With rVV10, we obtain for CaMgP₂Se₆ (space group R3) a harmonic mean of the directional hole effective masses of 1.145 m₀.
With EAM (force field), we obtain for Co₄PdNi₂ (space group Cm) an atomic volume of 11.7 A^3/atom.
Calculations on Ba_Ca in CaSi₂ (calcium disilicide) (space group I4₁/amd) (1 out of 10) with r2SCAN+SOC yield an average DOS within approximately ±0.4 eV of the Fermi level of 0.269 states/eV per atom.
With r2SCAN+SOC, we obtain for Pd substituting for Au in V5Au (space group Cmmm) (1 in 4) an average DOS within approximately ±0.4 eV of the Fermi level of 0.967 states/eV per atom.
With PET-OMat-S (machine-learned potential), we obtain for Sr₂NiCuP₂ (space group P6̄m2) a polycrystalline shear modulus in the Voigt-Reuss-Hill approximation of 44.46 GPa, a Hill Young's modulus EH of 109.7 GPa, an elastic constant C11 of 148.3 GPa, an elastic constant C12 of 43.75 GPa, an elastic constant C13 of 34.78 GPa and an elastic constant C33 of 104.9 GPa.
Calculations on Pt substituting for Si in reidite (ZrSiO4) (space group I41/a) (1 in 8) with DD-RSH-CAM yield a calculated largest energy gap near the Fermi level of 4.747 eV and a calculated HOMO-LUMO energy gap ΔEHL of 4.747 eV. As measured, undoped ZrSiO4 (body-centred tetragonal, I41/amd) has a band gap of 6.5 eV (approximate).
Calculations on the CrMn₂Ni (110) surface (space group Fm3̄m) (8.0 Å thick) with DFT (PBEsol) (remark: doubtful) yield a magnetic moment of 1.11 μB per atom.
With hybrid DFT (HSE06), we obtain for the FeGeOS (010) surface (space group P2₁2₁2₁) (7.2 Å thick) (remark: doubtful) a calculated bandgap energy of 0.61 eV.
Calculations on PtCo₂Ni₂Al₅ (space group Cm) with MACE-MPA-0 (machine-learned potential) yield an atomic volume of 12.4 A^3/atom.
Calculations on Ge substituting for Bi in LiBi (space group P4/mmm) (1 in 16) with AM05 (remark: doubtful: it includes the strain energy of another functional's geometry) yield a substitutional energy of 0.65 eV.
Calculations on Y2Sc6SbAs7 (space group Imm2) with TM (remark: doubtful: it includes the strain energy of another functional's geometry) yield a formation energy referenced to the Cmmm phases of YSc₃Sb₄ and YSc₃As₄ of 21.03 meV atom⁻¹.
With hybrid DFT (HSE06), we obtain for Ta₃Mn (space group P4/mmm) a calculated bandgap energy of 0.00 eV.